{"formula": "Si(111) (top Si atoms each bonded to one OH) after replacing 5.2 OH/nm² with Cl", "case": "1.15 nm² slab cell", "xc": "r2SCAN+rVV10", "remark": "from a provisional projection", "pre-modification mean ICOHP of the Si-Si back bonds that survive, at surface Si that becomes bonded to 1 added Cl [eV]": -5.62, "final-state average ICOHP of the unbroken back bonds to Si of surface Si atoms having 1 added Cl neighbours [eV]": -5.54}